| formula | symmetry | functional | remark | result |
|---|---|---|---|---|
| Zr2SnB2 | P-6m2, #187 | PBEsol, at 300 K with vibrations | - | PBEsol volume at 300 K including vibrational effects 14.93 Å^3/atom |
| K2AgBiCl6 | R3, #146 | r2SCAN+rVV10 | - | maximum electromechanical coupling coefficient k_t² 6.8 %; highest longitudinal piezoelectric stress constant 0.44 C/m²; hydrostatic piezoelectric charge coefficient 16.4 pC/N |
| AgZn2GaTe4 | I-42m | r2SCAN+rVV10 | - | hole effective mass in the heaviest direction 0.53 m_0; vertical energy spacing from the valence band edge to the next band below 0.04 eV; minimum energy separation to the next conduction band for states near the CBM 1.01 eV; minimum splitting between the top two valence bands near the VBM 0.00 eV; energy separation between the CBM and the opposite-spin conduction band edge 0.00 eV; magnitude of the exchange splitting of the valence band edge 0.00 eV |
| LaAs2O4I | Amm2, #38 | r2SCAN+rVV10 | - | magnetic moment 0.00 Bohr magnetons per atom |
| Na3VO4 (sodium orthovanadate) | Pmn21, #31 | r²SCAN | - | highest Γ-point phonon frequency without LO–TO splitting 845 cm-1; position of the strongest Raman peak between 700 and 1400 cm⁻¹ 841 cm-1; Raman scattering efficiency of the strongest peak in the 700–1400 cm⁻¹ range 65.1 10⁻⁹ per cm and steradian; total Raman scattering efficiency in the 700–1400 cm⁻¹ range (excluding LO modes) 91.6 10⁻⁹ per cm and steradian; integrated intensity of the strongest Raman peak between 700 and 1400 cm⁻¹ relative to the whole spectrum 39 % |
| Th3P4 (thorium(IV) phosphide) | I-43d, #220 | r²SCAN | - | r2SCAN-BTE phonon thermal conductivity at 600 K, maximised over all directions 2.18 W/m-K; Λ at κ_cum/κL = 0.5 (r2SCAN phonon BTE, 600 K) 16.7 nm; directionally averaged lattice thermal conductivity κl at 600 K for a monoisotopic composition (Peierls–Boltzmann equation, r2SCAN) 2.18 W/m-K; four-phonon scattering fraction for heat-carrying modes at 600 K from the Boltzmann transport equation with r2SCAN 8 %; lattice thermal conductivity κa at 600 K from r2SCAN BTE calculations 2.18 W/m-K; b-axis lattice thermal conductivity at 600 K from the Boltzmann transport equation with r2SCAN 2.18 W/m-K |
| YOs2 | Fd-3m, #227 | r²SCAN | - | V/N 17.9 Å^3/atom |
| CsAu3Te2 | P-3m1, #164 | r²SCAN | without LO-TO splitting | maximum zone-center phonon frequency (no LO-TO splitting) 197 cm-1 |
| Li2PbO2 | Fdd2, #43 | GGA-PBE | - | ΔHf -1.43 eV/atom |
| Nb3Au2 | I4/mmm, #139 | r2SCAN, for the best-conducting or the mean polarisation | - | lowest plasmon energy (best-conducting or mean polarization) 11.97 eV |
| LaPaO4 | P4/mmm | r2SCAN, of the electrons alone, at long wavelengths | - | index of refraction 2.271; refractive index anisotropy (Δn) 0.083 |
| AgTmGe2Se4 | Cm, #8 | HSE06 | 4f levels left out | computed E_gap 0.96 eV |